Simulation summary

- platinum aluminum oxide (PtAlO4) (Cmmm): r2SCAN V/N 10 Å3/atom
- potassium platinum carbide (K2PtC2) (P-3m1): r2SCAN V/N 24 Å3/atom